{"formula": "CaBi₂S₄", "sg": "Cmcm", "xc": "DFT (PBEsol)", "frequency of the lowest Γ-point optical mode (negative values denote imaginary frequencies) [cm^-1]": -63.23}
{"formula": "YNiCu", "sg": "P-6m2", "xc": "hybrid DFT (HSE06)", "frequency of the lowest Γ-point optical mode (negative values denote imaginary frequencies) [cm^-1]": 113.5}
{"formula": "CuAsS", "sg": "Pmn2₁", "xc": "SevenNet-l3i5 (machine-learned potential)", "frequency of the lowest Γ-point optical mode (negative values denote imaginary frequencies) [cm^-1]": 68.46}
{"formula": "Ta₂Pb", "sg": "I4/mmm", "xc": "DFT (r2SCAN)", "frequency of the lowest Γ-point optical mode (negative values denote imaginary frequencies) [cm^-1]": 120.4}